Relaxed structures from a DFT study of SiH adsorbed on Rh(100)

They can include metastable forms and reference structures, such as a clean host or a free molecule. Learned potentials proposed many of the starting structures, and made any amorphous part.

A slab (HRh80Si), relaxed in rev-vdW-DF2 with the first 48 atoms held:
82
Lattice="10.7803 0 0 0 10.7803 0 0 0 22.5" pbc="T T F"
Rh 0 0 6
Rh 2.695 0 6
Rh 5.39 0 6
Rh 8.085 0 6
Rh 0 2.695 6
Rh 2.695 2.695 6
Rh 5.39 2.695 6
Rh 8.085 2.695 6
Rh 0 5.39 6
Rh 2.695 5.39 6
Rh 5.39 5.39 6
Rh 8.085 5.39 6
Rh 0 8.085 6
Rh 2.695 8.085 6
Rh 5.39 8.085 6
Rh 8.085 8.085 6
Rh 1.347 1.347 7.906
Rh 4.043 1.347 7.906
Rh 6.738 1.347 7.906
Rh 9.433 1.347 7.906
Rh 1.347 4.043 7.906
Rh 4.043 4.043 7.906
Rh 6.738 4.043 7.906
Rh 9.433 4.043 7.906
Rh 1.347 6.738 7.906
Rh 4.043 6.738 7.906
Rh 6.738 6.738 7.906
Rh 9.433 6.738 7.906
Rh 1.347 9.433 7.906
Rh 4.043 9.433 7.906
Rh 6.738 9.433 7.906
Rh 9.433 9.433 7.906
Rh 0 0 9.811
Rh 2.695 0 9.811
Rh 5.39 0 9.811
Rh 8.085 0 9.811
Rh 0 2.695 9.811
Rh 2.695 2.695 9.811
Rh 5.39 2.695 9.811
Rh 8.085 2.695 9.811
Rh 0 5.39 9.811
Rh 2.695 5.39 9.811
Rh 5.39 5.39 9.811
Rh 8.085 5.39 9.811
Rh 0 8.085 9.811
Rh 2.695 8.085 9.811
Rh 5.39 8.085 9.811
Rh 8.085 8.085 9.811
Rh 1.348 1.345 11.735
Rh 6.738 1.346 11.741
Rh 4.032 1.358 11.717
Rh 9.443 1.358 11.717
Rh 1.347 4.043 11.728
Rh 4.045 4.043 11.735
Rh 6.738 4.043 11.741
Rh 9.43 4.043 11.735
Rh 1.347 6.74 11.735
Rh 4.032 6.728 11.717
Rh 6.738 6.74 11.741
Rh 9.443 6.728 11.717
Rh 1.347 9.433 11.741
Rh 4.044 9.433 11.741
Rh 6.738 9.433 11.743
Rh 9.431 9.433 11.741
Rh 0.003 0.007 13.555
Rh 2.692 0.007 13.555
Rh 5.372 0.018 13.601
Rh 8.103 0.018 13.602
Rh 0 2.695 13.555
Rh 2.696 2.695 13.555
Rh 5.383 2.698 13.555
Rh 8.092 2.698 13.555
Rh 0 5.391 13.555
Rh 2.696 5.391 13.555
Rh 5.383 5.387 13.555
Rh 8.092 5.387 13.555
Rh 0.003 8.078 13.555
Rh 2.692 8.078 13.555
Rh 5.372 8.067 13.601
Rh 8.103 8.067 13.602
Si 6.738 9.433 15.006
H 6.737 9.433 16.51
